Calculations on a Cl atom (bonded to Zr; one of 4 alike) of intact adsorbed ZrCl4 on Si(100)-(2×1) slab with one OH at the same end of every dimer in a row and one H at the opposite end (adsorption density 0.85 nm⁻²) with HSE06 ΔSCF on r²SCAN+rVV10 geometries (remark: not checked against measurements) yield a Cl 2p3/2 BE shift (reference: Cl attached to Zr in ZrCl4 vapor) of -3.28 eV.
Calculations on a Cl atom (bonded to Si; one of 2 alike) of intact adsorbed SiCl2 on β-Si3N4(0001) with 6.0 NH2 and 6.0 NH per nm² (coverage 0.67 per nm²) with PBEsol ΔSCF on r²SCAN+rVV10 geometries (remark: not checked against measurements; at best metastable, as a reacted form is lower) yield a Cl 2p3/2 BE shift (reference: Cl attached to Si in SiCl2 vapor) of -3.47 eV.
Calculations on a Cl atom (no bond to the surface; accepting 4 H bonds from O) of reacted SiMe2Cl2 (split into C2H6ClSi (on O) and Cl (with no bond to the surface)) on a-Al2O3 with OH coverage of 7.2 nm⁻² (adsorption density 0.90 nm⁻²) with r²SCAN ΔSCF on r²SCAN+rVV10 geometries (remark: not checked against measurements; one small patch, and a learned potential made the glass; the surface is metastable, as it has a lower form; other products may be lower) yield a core-level Cl 2p3/2 binding-energy shift (relative to Cl bonded to Si in gaseous SiMe2Cl2) of -2.78 eV, an initial-state part of the Cl 2p3/2 shift (relative to Cl bonded to Si in gaseous SiMe2Cl2) of -1.55 eV and a final-state (screening) part of the Cl 2p3/2 shift (relative to Cl bonded to Si in gaseous SiMe2Cl2) of -1.23 eV.
Calculations on a Cl atom (in Cl3MoO; bonded to Mo, and to Ir of the surface; Cl-Mo 2.51 Å, Cl-surface Ir 2.40 Å) of reacted MoOCl4 (split into Cl3MoO (on Ir) and Cl (on Ir)) on bare Ir(111) surface (adsorption density 0.98 nm⁻²) with RPBE ΔSCF on r²SCAN+rVV10 geometries (remark: not checked against measurements; other products may be lower) yield a Cl 2p3/2 binding energy plus the adsorbate-free surface's work function minus the 2p3/2 binding energy of Cl bonded to Mo in gaseous MoOCl4 of -2.06 eV.
With r²SCAN ΔSCF on r²SCAN+rVV10 geometries, we obtain for a Cl atom (in Cl3H3HfO4Ta; bonded to Hf; accepting an H bond from O; one of 3 alike) of the adsorbed product of the step Ta-O-H* + HfCl4 → Ta-O-HfCl3* + HCl (earlier: TaCl5 binds at O-H and loses Cl as HCl, then H2O replaces the grafted group's Cl with OH, releasing HCl (four times)) on low-cristobalite SiO2 (101) facet terminated by single silanols at 4.9/nm² (adsorption density 0.61 nm⁻²) (remark: not checked against measurements; the product may have lower forms) a Cl 2p3/2 BE shift (reference: Cl attached to Hf in HfCl4 vapor) of -1.66 eV, an initial-state Cl 2p3/2 chemical shift referenced to Hf-bonded Cl in the free HfCl4 molecule of -0.87 eV and a final-state contribution to the Cl 2p3/2 core-level shift relative to Cl bonded to Hf in gas-phase HfCl4 of -0.79 eV.
Calculations on a Cl atom (in Cl3Mo; bonded to Mo) of the adsorbed product of the step MoCl4* → MoCl3* + Cl* (earlier: MoCl5 dissociates at its bond to Cl) on bare Co(0001) (coverage 1.19 per nm²) with PBEsol ΔSCF on r²SCAN+rVV10 geometries (remark: not checked against measurements; the product may have lower forms) yield a Cl 2p3/2 binding energy plus the adsorbate-free surface's work function minus the 2p3/2 binding energy of Cl bonded to H in gaseous HCl of -3.84 eV.
Calculations on a Cl atom (in ClSi; bonded to Si) of reacted SiCl2 (split into ClSi (on Al and Ru) and Cl (on Al and Ru)) on clean RuAl(110) (adsorption density 1.00 nm⁻²) with PBEsol ΔSCF on r²SCAN+rVV10 geometries (remark: not checked against measurements; other products may be lower) yield a Cl 2p3/2 binding energy plus the adsorbate-free surface's work function minus the 2p3/2 binding energy of Cl bonded to Si in gaseous SiCl2 of -2.35 eV.
Calculations on a Cl atom (in Cl2HSi; bonded to Si; one of 2 alike) of reacted SiHCl3 (split into Cl2HSi (on Ni) and Cl (on Al and Ni)) on clean NiAl(110) (adsorption density 1.08 nm⁻²) with PBEsol ΔSCF on r²SCAN+rVV10 geometries (remark: not checked against measurements; other products may be lower) yield a Cl 2p3/2 binding energy plus the adsorbate-free surface's work function minus the 2p3/2 binding energy of Cl bonded to Si in gaseous SiHCl3 of -2.63 eV.
With PBEsol ΔSCF on r²SCAN+rVV10 geometries, we obtain for a Cl atom (bonded to B, and to Si of the surface; one of 3 alike) of intact adsorbed BCl3 on (111)-oriented CoSi2 with a bare surface ending in the atomic planes Si, Co, Si (adsorption density 0.91 nm⁻²) (remark: not checked against measurements; at best metastable, as a reacted form is lower) a Cl 2p3/2 binding energy plus the adsorbate-free surface's work function minus the 2p3/2 binding energy of Cl bonded to B in gaseous BCl3 of -2.25 eV.
With r²SCAN ΔSCF on r²SCAN+rVV10 geometries, we obtain for a Cl atom (bonded to Mo, and to Zn of the surface; Cl-Mo 2.48 Å, Cl-surface Zn 2.42 Å) of intact adsorbed MoO2Cl2 on hydroxylated wurtzite ZnO(0001) (5.6 bridging OH/nm²) (adsorption density 0.92 nm⁻²) (remark: not checked against measurements; the slab has an unscreened polarization field; partly dissociated, with a bond stretched by over 18%; a bond of the surface opens) a Cl 2p3/2 BE shift (reference: Cl attached to Mo in MoO2Cl2 vapor) of -4.09 eV, an initial-state Cl 2p3/2 chemical shift referenced to Mo-bonded Cl in the free MoO2Cl2 molecule of -2.67 eV and a final-state contribution to the Cl 2p3/2 core-level shift relative to Cl bonded to Mo in gas-phase MoO2Cl2 of -1.42 eV.
Calculations on a Cl atom (bonded to 3 Mo of the surface) of reacted HfCp2Cl2 (split into C10H9ClHf (on Mo), H (on Mo) and Cl (on Mo)) on bare Mo(110) surface (adsorption density 0.89 nm⁻²) with r²SCAN ΔSCF on r²SCAN+rVV10 geometries (remark: not checked against measurements; other products may be lower) yield a core-level Cl 2p3/2 binding-energy shift (relative to Cl bonded to Hf in gaseous HfCp2Cl2, after adding the adsorbate-free surface's work function) of -0.20 eV, an initial-state part of the Cl 2p3/2 shift (relative to Cl bonded to Hf in gaseous HfCp2Cl2, after adding the adsorbate-free surface's work function) of 2.44 eV and a final-state (screening) part of the Cl 2p3/2 shift (relative to Cl bonded to Hf in gaseous HfCp2Cl2, after adding the adsorbate-free surface's work function) of -2.64 eV.
Calculations on a Cl atom (bonded to Si, and to Mg of the surface; Cl-Si 2.27 Å, Cl-surface Mg 2.55 Å; one of 2 alike) of intact adsorbed Si2Cl6 on clean MgO(100) (adsorption density 0.71 nm⁻²) with PBEsol ΔSCF on r²SCAN+rVV10 geometries (remark: not checked against measurements; a bond of the surface opens) yield a Cl 2p3/2 BE shift (reference: Cl attached to Si in Si2Cl6 vapor) of -3.06 eV.
Calculations on a Cl atom (in ClH2Si; bonded to Si) of reacted SiH3Cl (split into ClH2Si (on Cu) and H (on Cu)) on bare Cu(111) surface (adsorption density 1.14 nm⁻²) with RPBE ΔSCF on r²SCAN+rVV10 geometries (remark: not checked against measurements; other products may be lower) yield a Cl 2p3/2 binding energy plus the adsorbate-free surface's work function minus the 2p3/2 binding energy of Cl bonded to Si in gaseous SiH3Cl of -2.71 eV.
Calculations on a Cl atom (bonded to 3 Ru of the surface) of reacted AlCl3 (split into AlCl2 (on Ru) and Cl (on Ru)) on bare Ru(0001) (coverage 0.99 per nm²) with r²SCAN ΔSCF on r²SCAN+rVV10 geometries (remark: not checked against measurements; other products may be lower) yield a Cl 2p3/2 binding energy plus the adsorbate-free surface's work function minus the 2p3/2 binding energy of Cl bonded to Al in gaseous AlCl3 of -2.58 eV, a ΔBE_initial(Cl 2p3/2) vs. Cl bonded to Al in AlCl3(g), with Φ of the adsorbate-free surface added of 0.97 eV and a final-state component ΔE_final of the Cl 2p3/2 shift from Cl bonded to Al in AlCl3 gas, after addition of the work function of the surface without adsorbate of -3.55 eV.
Calculations on a Cl atom (in Cl3Hf; bonded to Hf) of the adsorbed product of the step HfCl4 → HfCl3* + Cl* on clean GaN(10-10) (adsorption density 1.01 nm⁻²) with r²SCAN ΔSCF on r²SCAN+rVV10 geometries (remark: not checked against measurements; the product may have lower forms) yield a Cl 2p3/2 BE shift (reference: Cl attached to Hf in HfCl4 vapor) of -1.84 eV, an initial-state Cl 2p3/2 chemical shift referenced to Hf-bonded Cl in the free HfCl4 molecule of -0.38 eV and a final-state contribution to the Cl 2p3/2 core-level shift relative to Cl bonded to Hf in gas-phase HfCl4 of -1.46 eV.
Calculations on a Cl atom (bonded to Hf, and to Al of the surface; one of 2 alike) of intact adsorbed HfCl4 on bare Al(111) (coverage 0.91 per nm²) with r²SCAN ΔSCF on r²SCAN+rVV10 geometries (remark: not checked against measurements) yield a Cl 2p3/2 binding energy plus the adsorbate-free surface's work function minus the 2p3/2 binding energy of Cl bonded to Hf in gaseous HfCl4 of -3.04 eV, a ΔBE_initial(Cl 2p3/2) vs. Cl bonded to Hf in HfCl4(g), with Φ of the adsorbate-free surface added of -0.55 eV and a final-state component ΔE_final of the Cl 2p3/2 shift from Cl bonded to Hf in HfCl4 gas, after addition of the work function of the surface without adsorbate of -2.49 eV.